Simulation summary

a regular Ge-Ge bond with added F near the interface of nitrided GeO2 on Ge(001), 1.1 Å into the Ge from interface 2 | HISS (remark: one site in one model; the passivant doesn't stay bonded at the defect; the same calculation in HSE06 missed its lab check) | (+1/-1) charge transition level above the Ge VBM 0.53 eV
surface-bound Al(C₂H₅)₂Cl on aluminum-terminated NiAl(100) | rev-vdW-DF2 (remark: this method missed its lab check; some starts fell apart, so it may be short-lived) | ΔE_ads (negative for stable adsorption) -2.09 eV | ΔE_form (ref. Al(s), CH₄(g), HCl(g), H₂(g)) -0.36 eV
Mg+W co-substituted ZrO₂ with the tetragonal P42/nmc structure (cation-site fractions: 6.25% Mg, 6.25% W), cell and ions relaxed to zero stress, single Zr₂₈Mg₂W₂O₆₄ SQS cell | r²SCAN (remark: the same calculation in r2SCAN+rVV10 missed its lab check; the tetragonal cell is distorted, and is tetragonal only on average) | ΔE relative to the polar Pca2_1 phase 4.9 meV per formula unit
clean Mo(110), surface Mo atom (bonded to 10 Mo, and to 2 C of the adsorbate; 0.1 Å above the adsorbate-free surface's top heavy atom; one of 4 alike) beside reacted Hf(MeCp)2Me(OMe) (rearranged), θ = 0.65 nm⁻² | r2SCAN+rVV10 (remark: other products may be lower) | smallest bonded Mo–Mo distance 2.70 Å | Mo-Mo bond length (max) 3.18 Å | length of the shortest molybdenum–carbon bond to the adsorbate 2.31 Å | maximum bond length r_max(Mo–C_ads) 2.48 Å
added Ni atom in a-Ta₃N₅, charge 0 e, most stable site in each amorphous cell, cell-averaged | HSE06 on r2SCAN geometries (remark: not checked against measurements; a learned potential made the glass; charge or spin leaves the guest in some cells; an electronic state is unsure) | E_sol vs. isolated Ni atom -3.53 eV
a 4-atom In cluster on bare Ge(100), with buckled dimers (p(2×2)), unreacted with the surface | r2SCAN+rVV10 (remark: this method missed its lab check; may include a change of the surface itself) | energy of the heaped or upright form relative to the flat-lying form 1.37 eV
bixbyite In2O3 (Ia-3), Mg on In's site next to Zr on In's site, charge +1, spin 1/2, on the In site with 6 O at a mean 2.18 Å and the In site with 6 O at a mean 2.19 Å, about C1 symmetry, nucleus: In with 6 O at 2.13 to 2.19 Å, 2.19 Å from the atom with the most spin | HSE06 (remark: the isotropic part lacks core polarization) | ¹¹⁵In isotropic hyperfine constant -159 MHz | axial hyperfine parameter b for indium-115 (with A∥ = a + 2b) -3.99 MHz
vitreous ZrO₂, reaction Zr-O + CH3OH → Zr-OCH3 + H-O of one molecule with one Zr-O bond, for one representative 2.05 Å Zr–O bond, attacked Zr coordinated by 6 O, leaving O by 3 Zr, at 99° and 125° to the breaking bond | PBE0-D3(BJ) on r2SCAN+rVV10 geometries (remark: a learned potential made the glass; the molecule splits at another bond first) | computed E_g (supercell, Γ, product state) 5.82 eV